Computed values

## Cl-covered Si(001)-2×1, reaction GeH2(g) + Cl* → GeH2Cl* (insertion in a surface bond) at a surface Si atom, 2.36 nm² cell
transition-state theory on HSE06-D3(BJ)//r2SCAN+rVV10 results
remark: not checked against measurements
lg(k/s⁻¹), adsorbed state → TS, at 800 °C: 11.8
lg(k/s⁻¹), adsorbed state → TS, at 1000 °C: 11.9